DFT results

Compound & Symmetry & Case & Method & DOS_bulk(E_F) [states/(eV atom)] \\
\hline
Al3Ti (titanium trialuminide) & I4/mmm & D0₂₂ phase & PBEsol on rescaled r2SCAN geometries & 0.424 \\
TaN & P-6m2 & - & PBEsol on rescaled r2SCAN geometries & 0.0345 \\
NiSi (nickel monosilicide) & Pnma & - & PBEsol on rescaled r2SCAN geometries & 0.258 \\
Rh (metallic rhodium) & Fm-3m & - & PBEsol on rescaled r2SCAN geometries & 1.24 \\
Mo2N & I41/amd & - & RPBE on rescaled r2SCAN geometries & 0.756 \\
Ru (elemental ruthenium) & P6_3/mmc & - & r2SCAN meta-GGA & 0.771 \\
WC & P-6m2 & - & PBEsol + non-self-consistent spin-orbit coupling on rescaled r2SCAN geometries & 0.156 \\
Co (cobalt metal) & Fm-3m & - & RPBE on rescaled PBEsol geometries & 1.24 \\
RuSi (ruthenium monosilicide) & Pm-3m & - & PBEsol + non-self-consistent spin-orbit coupling on rescaled r2SCAN geometries & 0.129 \\
Nb & Im-3m & - & PBEsol on rescaled r2SCAN geometries & 1.44 \\
TiN (titanium(III) nitride) & Fm-3m & - & PBEsol on rescaled r2SCAN geometries & 0.404 \\
Mo (molybdenum) & Im-3m & - & PBEsol on rescaled r2SCAN geometries & 0.584 \\